Computed values

insertion reaction ZrCl4 + SiCl2 → Zr(SiCl3)Cl3 in the gas phase / ωB97M-V//ωB97X-D3(BJ) (remark: this method missed its lab check on transition metals' reaction enthalpies; the bond is only partly broken in the product) / reaction enthalpy at 298 K -36.2 kJ/mol / Gibbs energy of reaction at 100 °C and 1 bar 23.2 kJ/mol / Gibbs energy of reaction at 200 °C and 1 bar 40.0 kJ/mol / Gibbs energy of reaction at 300 °C and 1 bar 56.8 kJ/mol / Gibbs energy of reaction at 400 °C and 1 bar 73.6 kJ/mol
ligand redistribution Al(C2H5)3(g) + Si2H6(g) → AlH(C2H5)2(g) + CH3CH2SiH2SiH3(g) / CCSD(T)//ωB97X-D3(BJ) (remark: not checked against measurements) / reaction enthalpy at 298 K -1.9 kJ/mol
gas-phase reaction SiMe3(NHSiMe3) + NH3 → SiMe2(NH2)(NHSiMe3) + CH4 / ωB97M(2)//PBE0-D3(BJ) / reaction enthalpy at 298 K -67.3 kJ/mol
the gas-phase reaction Nb(CH3)3Cl2 → Nb(CH3)Cl2 + C2H6 / PBE0-D3(BJ) (remark: not checked against measurements) / reaction enthalpy at 298 K 75.3 kJ/mol / reaction entropy at 298 K and 1 bar 170 J/(mol K)
gas-phase reaction Ru(EtCp)2 → Ru(EtCp) + EtCp / optB88-vdW//PBE0-D3(BJ) (remark: not checked against measurements) / reaction enthalpy at 298 K 556.3 kJ/mol
gas-phase reaction Al(CH3CH(CH2)CH3)2(MeCp) → Al(CH3CH(CH2)CH3)(MeCp)(CH3) + CH3CHCH2 / r2SCAN-D4//PBE0-D3(BJ) (remark: not checked against measurements) / reaction enthalpy at 298 K 81.1 kJ/mol
gas-phase reaction Sc(OiPr)3 → Sc(OH)(OiPr)2 + propene / r2SCAN-D4//PBE0-D3(BJ) (remark: not checked against measurements) / reaction enthalpy at 298 K 70.9 kJ/mol
gas-phase protolytic ligand exchange between Zn(C2H5)2 and (CH3)2NNH2 forming Zn(CH3N(CH3)NH)(C2H5) and C2H6 / ωB97M-V//ωB97X-D3(BJ) / reaction enthalpy at 298 K -50.3 kJ/mol / Gibbs energy of reaction at 100 °C and 1 bar -43.5 kJ/mol / Gibbs energy of reaction at 200 °C and 1 bar -41.1 kJ/mol / Gibbs energy of reaction at 300 °C and 1 bar -38.6 kJ/mol / Gibbs energy of reaction at 400 °C and 1 bar -36.1 kJ/mol
ligand redistribution MoCl4(g) + Si2H6(g) → MoHCl3(g) + SiH3SiH2Cl(g) / PBE0-D3(BJ)//ωB97X-D3(BJ) (remark: not checked against measurements) / reaction enthalpy at 298 K 21.9 kJ/mol
gas-phase reaction SiMe3(iPr) → SiHMe3 + propene / ωB97M-V//PBE0-D3(BJ) (remark: not checked against measurements) / reaction enthalpy at 298 K 115.1 kJ/mol / Gibbs energy of reaction at 298 K and 1 bar 66 kJ/mol / Gibbs energy of reaction at 500 K and 1 bar 31 kJ/mol / Gibbs energy of reaction at 700 K and 1 bar -2 kJ/mol
the gas-phase reaction MoCpMe(CO)3 + NH3 → MoMe(NH2)(CO)3 + CpH / ωB97M-V//PBE0-D3(BJ) (remark: not checked against measurements) / reaction enthalpy at 298 K 213.0 kJ/mol / Gibbs energy of reaction at 298 K and 1 bar 199 kJ/mol / Gibbs energy of reaction at 500 K and 1 bar 189 kJ/mol / Gibbs energy of reaction at 700 K and 1 bar 178 kJ/mol
the gas-phase reaction Al(CH3CH(CH3)O)(CH3)2 + Si(OCH3)(OSiH3)3 → Al(OSi(OSiH3)3)(CH3CH(CH3)O)(CH3) + C2H6, second reactant: a molecular model of a methoxy group; surface modeled: silica / ωB97M-V//ωB97X-D3(BJ) (remark: not checked against measurements; the new group bends back onto the metal, which a surface may not allow) / reaction enthalpy at 298 K -222.0 kJ/mol / Gibbs energy of reaction at 100 °C and 1 bar -181.6 kJ/mol / Gibbs energy of reaction at 200 °C and 1 bar -172.2 kJ/mol / Gibbs energy of reaction at 300 °C and 1 bar -162.9 kJ/mol / Gibbs energy of reaction at 400 °C and 1 bar -153.8 kJ/mol